Calculated properties

## LaCoAs2 (space group P4/nmm)
r2SCAN+DMFT at 600 K with a fixed double counting, paramagnetic results
paramagnet's gap by DMFT: 0.0 eV
instantaneous local moment by DMFT: 1.49 μB
lasting local moment by DMFT: 0.46 μB

## δ′-SrSiO3 (space group #14)
HSE06 results
calculated least direct gap: 6.53 eV

## Fe3 Ga3 Ge2 (space group #2)
PBEsol+DMFT at 600 K with a fixed double counting results
magnetic ions' share of the states at the poorer edge of the gap by DMFT, taken as 0 if there is no gap or a wide band sets it: 0.00 %
mean lasting moment of the Fe atoms by DMFT: 0.88 μB

## ordered Sn0.5Ge0.5Se(001) surface (space group #26)
r2SCAN+rVV10 results
surface energy: 0.29 J/m²

## Ba3CaP2Cl2 (space group Cm)
diffusion Monte Carlo on cohesion (with LDA's fixed nodes, against r2SCAN+rVV10) results
correction by diffusion Monte Carlo to the cohesive energy: -0.21 eV per atom

## anilite (Cu7S4)
HSE06 results
calculated band gap: 0.00 eV
measured: Cu1.75S (alloy, orthorhombic anilite, Pnma): optical gap 2.02 eV (direct-gap extrapolation, thermally evaporated film, Tauc plot)

## Cu2 Li1 Se4 Ta1 (space group #111)
r2SCAN+rVV10 results
density: 5.42 g/cm³
energy above competing phases: 20 meV/atom
cohesive energy: 4.36 eV/atom

## O11 Ra4 Ta4(201) surface (space group #123)
r²SCAN results
surface energy: 1.20 J/m²

## ordered Hf0.8Ti0.2C(310) surface (space group #87)
r²SCAN results
surface energy: 1.83 J/m²

## (C4H4N2)(C2I2) (space group #2), (1-10) surface
r2SCAN+rVV10 results
surface energy: 0.11 J/m²

## In1 Mg1 Sc1(30-31) surface (space group #189)
r²SCAN results
work function: 3.91 eV

## B1 Co2 Fe1(110) surface (space group #62)
r²SCAN results
surface energy: 2.51 J/m²

## Ca1 F8 Li1 Pa1 (space group #82)
r²SCAN results
bulk modulus: 48 GPa

## ScTe5 (space group Cmcm)
rev-vdW-DF2 results
magnetic moment: 0.00 μB per atom

## G-phase Ta6Fe16Si7
r²SCAN results
calculated band gap: 0.00 eV

## ordered Ba0.75Sr0.25I2 (space group #6)
derived from diffusion Monte Carlo on cohesion (with LDA's fixed nodes) and from the RPA on formation and cohesion (on r2SCAN's orbitals) results
shortfall of the RPA's cohesive energy: 0.24 eV per atom

## ordered Mg0.5Zn0.5S(001) surface (space group #115)
r2SCAN+rVV10 results
surface energy: 0.85 J/m²

## Au2 Cd1 Th1 (space group #225)
r²SCAN results
formation energy: -0.64 eV per atom

## Ga1 Ni1 V6(111) surface (space group #200)
r²SCAN results
work function: 3.92 eV

## Al1 Mg1 Mn1 (space group #74)
r²SCAN results
formation energy: -0.12 eV per atom

## Ge1 La8 Sb5 (space group #82)
r2SCAN+rVV10 results
volume: 32.0 Å³ per atom

## Ca3 P4 Pd4 (space group #47)
PBEsol with the coupling to phonons results
Sommerfeld coefficient γ: 11.84 mJ/(mol K²)

## orthorhombic CsH2AsO4
derived from the RPA on the volume (on r2SCAN's orbitals) results
density by the RPA: 3.512 g/cm³
measured: CsH2AsO4 (I-42d): density 3.53 g/cm³ (single crystal)

## Bi2 Ga2 Sn1 (space group #12)
r2SCAN+rVV10 results
volume: 26.6 Å³ per atom

## Fe1 Rh3 (space group #194)
r²SCAN results
shear modulus: 106 GPa
Young's modulus: 277 GPa

## Cd2OTe (space group I-42d)
r2SCAN+rVV10 results
shear modulus: 14 GPa
Young's modulus: 39 GPa

## Co2 Sc6 Sn1 (space group #71)
r²SCAN results
remark: the magnetic order is undecided
largest atomic moment: 0.32 μB
magnetisation: 0.00 T
size of the spin polarisation at Fermi level: 4 %
lead of parallel spins over the best other order: 0.0 meV per magnetic atom

## Al2 Ce1 Pd2(001) surface (space group #129)
r²SCAN results
surface energy: 1.35 J/m²

## O9 Sb5 Sc1 (space group #8)
HSE06 results
calculated least direct gap: 3.57 eV

## Ga1 Na1 Te4 Zn2 (space group #121)
r2SCAN+rVV10 results
formation energy: -0.56 eV per atom

## B1 Fe2 Ni1 (space group #82)
r²SCAN results
shear modulus: 96 GPa
Young's modulus: 251 GPa

## S2 Tl3 (space group #11)
r2SCAN+rVV10 results
magnetic moment: 0.00 μB per atom